DFT results

According to LAK on r²SCAN geometries, an In atom (bonded to 6 O; 3.38 Å from the defect) at an O vacancy holding two H (charge 0; as two H on metals; the missing O was bonded to 3 In and 1 Ga; nearest metals In at 1.9 Å, In at 2.1 Å, Ga at 2.4 Å, In at 2.5 Å and In at 3.9 Å) in amorphous In-Ga mixed oxide with a molar In-to-Ga ratio of 1:1 (remark: such values missed their lab check, which had only other elements; a learned potential made the glass) has a ¹¹⁵In nuclear quadrupole coupling constant (C_Q) of 109 MHz. At the r²SCAN level, an In atom (bonded to 4 O; 3.88 Å from the defect) at interstitial H (charge +1; as a hydroxyl; nearest metals Zn at 2.3 Å, Zn at 2.4 Å, Ga at 2.8 Å, Zn at 3.1 Å and Ga at 3.2 Å) in a-In–Ga–Zn–O with cation ratio In:Ga:Zn = 1:1:2 (remark: such values missed their lab check, which had only other elements; a learned potential made the glass; the sign means little, as η is near 1) shows a ¹¹⁵In nuclear quadrupole coupling constant (C_Q) of -177 MHz and a quadrupolar asymmetry parameter ηQ of 0.90. According to HSE06 on r²SCAN geometries, an In atom (bonded to 6 O; 3.20 Å from the defect) at interstitial H (charge +1; as a hydroxyl; nearest metals In at 2.5 Å, In at 2.5 Å, Ga at 2.5 Å, Ga at 2.5 Å and In at 2.9 Å) in a-In–Ga–Zn–O with cation ratio In:Ga:Zn = 2:1:1 (remark: such values missed their lab check, which had only other elements; a learned potential made the glass; the sign means little, as η is near 1) has a ¹¹⁵In nuclear quadrupole coupling constant (C_Q) of 207 MHz. At the r²SCAN level, an In atom (bonded to 6 O and 1 H; to 6 O without the defect; 2.07 Å from the defect) at an O vacancy holding two H (charge 0; as two H on metals; the missing O was bonded to 2 In and 2 Zn; nearest metals Zn at 2.0 Å, In at 2.1 Å, Zn at 2.5 Å, In at 2.7 Å and In at 3.4 Å) in amorphous In-Zn mixed oxide with a molar In-to-Zn ratio of 1:1 (remark: such values missed their lab check, which had only other elements; a learned potential made the glass; the structure isn't a minimum in HSE06) shows a ¹¹⁵In nuclear quadrupole coupling constant (C_Q) of -229 MHz and a quadrupolar asymmetry parameter ηQ of 0.88.